Calculated properties

monoclinic ordered W0.25Mo0.75N [C2/m] by PET-OMat-S (machine-learned potential) -> bulk modulus 347 GPa
L12 Ni3Pd by SevenNet-l3i5 (machine-learned potential) -> bulk modulus 185 GPa
Ag2TaNbO6 [R3] by RPBE -> bulk modulus 120 GPa
GaAs by r2SCAN -> bulk modulus 73 GPa; vs experiment: bulk modulus = 75 GPa (cubic)